At the DFT (r2SCAN) level, lithium phosphate monobasic [Fdd2, orthorhombic] shows a net spin moment of 0.00 μB per atom.
According to DFT (r2SCAN), SrGdPt8B2 [P6/mmm] has a net spin moment of 0.59 μB per atom.
At the DFT (r2SCAN) level, Mn₂Fe₅Cu [P4/mmm, tetragonal] (remark: the magnetic order is undecided) shows a net spin moment of 0.00 μB per atom.
According to DFT (r2SCAN), Pd2HgIn [P4/mmm] has a net spin moment of 0.00 μB per atom.
At the DFT (r2SCAN) level, Sr₆La₂NiC [P-3m1, trigonal] shows a net spin moment of 0.00 μB per atom.
At the DFT (r2SCAN) level, Y₂CF₂ [P-3m1, trigonal] shows a net spin moment of 0.00 μB per atom.
At the r²SCAN+rVV10 level, potassium hexabromostannate [P-31m, trigonal] shows a net spin moment of 0.00 μB per atom.
According to r²SCAN+U, Tl2NiMnCl6 [P4/mbm] has a net spin moment of 0.00 μB per atom.
At the DFT-PBE level, GdB₂C₂ [P4/mbm, tetragonal] shows a net spin moment of 0.00 μB per atom.
At the DFT (r2SCAN) level, MnFeIr [I4mm, tetragonal] shows a net spin moment of 0.00 μB per atom.
According to DFT-PBE, Ti₂ReB₂ [P4/mbm, tetragonal] has a net spin moment of 0.00 μB per atom.
According to r²SCAN+U, Sr₃MnNb₂O₉ [P-3m1, trigonal] has a net spin moment of 0.00 μB per atom.
At the r²SCAN+rVV10 level, SbF3 [Ama2] shows a net spin moment of 0.00 μB per atom.
At the DFT (r2SCAN) level, Ti₃Fe₅Co₄Al₄ [P-43m, cubic] shows a net spin moment of 0.25 μB per atom.
According to r²SCAN+rVV10, sodium selenide [P4/nmm, tetragonal] has a net spin moment of 0.00 μB per atom.
At the DFT (r2SCAN) level, Mn₅Nb₂O₁₂ [R-3, rhombohedral] shows a net spin moment of 0.47 μB per atom.